Simulation summary

| Compound | Space group | Functional | Softest optical mode frequency at q = 0 (negative if unstable) [cm^-1] |
|---|---|---|---|
| Pt2Ag3 | P42/m | SevenNet-0 (machine-learned potential) | 59.39 |
| orthorhombic NiZr$_{3}$ | Cmcm | GGA-PBEsol | 77.82 |
| tetragonal Pd$_{2}$CaPAs | I4mm | PET-OMat-S (machine-learned potential) | 63.15 |
| rhombohedral Sn$_{2}$Pb$_{3}$S$_{2}$Se$_{3}$ | R3m | GGA-PBEsol | 34.86 |
| Ca8RhAg2 | C2/m | PET-OMat-S (machine-learned potential) | 39.65 |
| monoclinic Pt$_{4}$Rh$_{3}$Ru$_{2}$ | C2/m | GGA-PBEsol | 114.9 |
| rhombohedral Ni$_{3}$Pd$_{3}$Co | R3m | MACE-MPA-0 (machine-learned potential) | 51.82 |
| tetragonal InIr$_{2}$Ti | P4/mmm | GGA-PBEsol | 61.97 |
| KSnF3 | R-3 | GGA-PBEsol | 85.92 |
| rhombohedral Ni$_{4}$Co | R$\bar{3}$m | GGA-PBEsol | 93.51 |
| monoclinic Ge$_{2}$PtS$_{2}$Te$_{2}$ | C2/m | rVV10 | 46.45 |
| tetragonal ZnAu$_{2}$Ni | P4mm | GGA-PBEsol | 67.24 |